Calculations on the (10-10) surface plane of hexagonal close-packed Al (thickness t = 4.9 Å) with PBEsol (remark: doubtful: it includes the strain energy of another functional's geometry) yield a surface energy of 0.9 J/m². In experiments on Al (Fm-3m), the mean surface energy is 0.98 J/m² (crystal-vapor).